Computed values

| Formula | System | Method | Remark | Molecular adsorption energy (negative if bound) [eV] |
|---|---|---|---|---|
| amorphous Si3N4 surface with 4.3 NH2 and 4.3 NH groups per nm² after MoOF4 reacts with N-H* to form N-MoOF3* and release HF | H2 adsorbed, 1.16 nm² cell | optB88-vdW//r2SCAN+rVV10 | not checked against measurements; one patch of a glass that a learned potential made; the slab has a lower form | -0.11 |